Simulation summary

cubic RuFeIrSi in F$\bar{4}$3m
functional: LDA
average DOS within approximately ±0.4 eV of the Fermi level: 0.846 states/eV per atom
electron spin polarization in an energy window around E$_F$: -37.29 %
maximum site-projected spin moment: 2.832 μB

tetragonal In$_3$O$_4$ in I4$_1$/amd, zinc-for-indium substitution (ZnIn) (4-fold site), substituted fraction x = 1/12
functional: r²SCAN
average DOS within approximately ±0.4 eV of the Fermi level: 0.124 states/eV per atom